crystal; space group; theory; shear elastic modulus [GPa]; E [GPa]
Sn5Ge; #68; r2SCAN meta-GGA; 25; 64